First-principles data

compound, case, theory, remark, E(adsorbed products) − E(separated reactants) [eV]
pristine (100) surface of TiN, "reaction Ru(tmm)(CO)3 → Ru(tmm)(CO)2* + CO* (Ru(tmm)(CO)3 = tricarbonyl(trimethylenemethane)ruthenium) at a full inhibitor layer of imidazole (bound by imidazole → C3H3N2* + ½ H2; 3.9 per nm²), surface cell area 1.78 nm²", rev-vdW-DF2//r2SCAN+rVV10, "not checked against measurements; other bonds change too; the inhibitors move aside, over an unknown barrier", 1.22